DFT results

When the V_O–Y_Hf pair in ferroelectric orthorhombic HfO₂ (charge +2, spin 1/2, on the O site with 3 Hf at a mean 2.10 Å, about C1 symmetry, nucleus: Y with 7 O at 2.17 to 2.82 Å, part of the defect, 2.34 Å from the atom with the most spin) is calculated with DD-PBE0 on HSE06 geometries (remark: the electron may be partly the host's own), the net spin on the atom (in its Voronoi cell) is -0.001 electrons.
When a Mn_B center in c-BN (charge +1, spin 1/2, about D2d symmetry, nucleus: N with 3 B at 1.55 to 1.57 Å and 1 Mn at 1.75 Å, 1.75 Å from the atom with the most spin, mean of 4 alike) is calculated with r²SCAN on HSE06 geometries, the net spin on the atom (in its Voronoi cell) is -0.008 electrons.